Compound  Symmetry  Theory  Remark  Result
Y2Zn3 intermetallic  Immm, No. 71  DFT-r2SCAN  -  heat of formation -0.35 eV atom⁻¹
YNiAg intermetallic  Cmcm, No. 63  DFT-r2SCAN  metallic, and in good metals electrons carry most of the heat  Wiedemann–Franz electronic thermal conductivity at room temperature 31 W/m-K; Pugh's ductility index (B/G) 2.65; longitudinal wave velocity 4.22 km/s; v_t 2.11 km/s; mean sound speed 2.37 km/s; Debye temperature 264 K; lower limit of lattice thermal conductivity 0.66 W/m-K
C6H16Cl2CuN8O2S2  P21/c, No. 14  r2SCAN+rVV10  -  net magnetic moment μ 0.03 Bohr magnetons per atom
MoSb2Se  P21/c, No. 14  DFT-HSE06  -  calculated VBM–CBM gap 0.00 eV